Calculated properties

HISS run on NaAgZnSiTe4 in I-4 finished: lowest optical phonon at the zone centre (negative if imaginary) = 28.41 cm⁻¹